Calculated properties

Q: What does r²SCAN+U give for MnB₂S₄O₁₆ [P2₁/c]?
A: The elastic shear modulus is 20.3 GPa, the Young's modulus is 52.6 GPa, the Poisson's ratio ν is 0.29, the mass per unit volume is 2.71 g/cc, the incompressibility K is 31.8 GPa and the A^U is 4.5.

Q: What does r²SCAN give for Sr2Au3Ga4Sb [P-4m2]?
A: The volume per atom is 22 Å³/atom.